{"formula": "Nb4VSe8", "sg": "P63/mmc", "case": "at 4 GPa", "xc": "DFT-r2SCAN", "volume change [%]": -4.756}